Within HSE06, Fe replacing Ga complexed with Zn replacing Ga (Fe_Ga–Zn_Ga) in hexagonal GaN (charge -1, spin 5/2, about Cs symmetry, nucleus: Ga with 4 N at 1.94 to 1.95 Å, 3.19 Å from the atom with the most spin) is found to have a quadrupole coupling eQVzz/h of ⁶⁹Ga of -2.05 MHz, a field-gradient asymmetry η of 0.14, a net spin on the atom (in its Voronoi cell) of 0.008 electrons, a net s spin on the atom (in its PAW sphere) of 0.002 electrons, a net p spin on the atom (in its PAW sphere) of 0.004 electrons and a net d spin on the atom (in its PAW sphere) of 0.003 electrons. Within PBEsol on HSE06 geometries, Al replacing Ga complexed with Li replacing Ga (Al_Ga–Li_Ga) in monoclinic Ga2O3 (charge -1, spin 1/2, on the Ga site with 4 O at a mean 1.84 Å and the Ga site with 6 O at a mean 2.00 Å, about C1 symmetry, nucleus: Ga with 6 O at 1.92 to 2.09 Å, 2.01 Å from the atom with the most spin) is found to have a quadrupole coupling eQVzz/h of ⁶⁹Ga of 10.6 MHz and a net spin on the atom (in its Voronoi cell) of -0.005 electrons.